With r²SCAN, we obtain for monoclinic La6Co2N [C2/m, #12] a smallest interatomic separation of 2.344 angstrom.

With HSE06, we obtain for rhombohedral CdAl4Sb4S [R3m, #160] a smallest interatomic separation of 2.274 angstrom.